Q: What does PBEsol ΔSCF on r2SCAN+rVV10 geometries give for a surface Mo atom (bonded to 10 Mo, and to 2 C of the adsorbate; level with the adsorbate-free surface's top heavy atom) beside intact adsorbed hexafluorobutadiene on bare Mo(110) (coverage 0.89 per nm²) (remark: its lab check passed, but had no case like this; at best metastable, as a reacted form is lower)?
A: The core-level Mo 3d5/2 binding energy (from the Fermi level, calibrated to one measured line) is 227.56 eV and the core-level Mo 3d5/2 binding-energy shift (relative to the substrate's own line) is -0.34 eV.